| compound | space group | system | method | remark | result |
|---|---|---|---|---|---|
| TiW | Fd-3m | W 4f core level, reference: tungsten, in space group 229 | r²SCAN | - | binding energy below the Fermi energy 30.46 eV; chemical shift of the core level -0.94 eV; initial-state contribution to the core-level shift -0.82 eV; relaxation contribution to the binding energy shift -0.12 eV |
| CsBF₄ (cesium fluoroborate) | Pnma, orthorhombic | - | r²SCAN | without LO-TO splitting | maximum zone-center phonon frequency (no LO-TO splitting) 1150 cm-1 |
| Y3NiPt2Zn3 | P-62m | - | r²SCAN | - | a-axis resistivity at 300 K 68 μΩ·cm; ρc(300 K) 27 μΩ·cm |
| silver palladium fluoride (AgPdF₄) | C2/m, monoclinic | absolute temperature 300 K | r²SCAN | - | phonon frequency at which cumulative κ_lat reaches 50% of the total 50 cm-1; phonon frequency at which cumulative κ_lat reaches 90% of the total 202 cm-1 |
| ordered In₀.₇₅Ga₀.₂₅N | Cm, monoclinic | - | r²SCAN | - | ε(0) 14 |
| nickel iron tantalum oxide (Ni₂FeTaO₆) | R3, rhombohedral | absolute temperature 600 K | r2SCAN+U | - | median phonon MFP for thermal transport 32 nm; median group velocity vg of the heat carriers 3.3 km/s; median phonon scattering time for heat-carrying modes 6.8 ps |
| CaRu2P2 | I4/mmm | - | r²SCAN | - | dNN(Ru–P) 2.32 angstrom; dNN(Ca–P) 3.16 angstrom |
| mercury beryllium selenide (HgBeSe₂) | P4̄m2, tetragonal | - | r²SCAN | signs depend on the cell's orientation | piezoelectric stress constant (e15) -0.39 C m⁻²; piezoelectric stress constant (e31) -0.06 C m⁻² |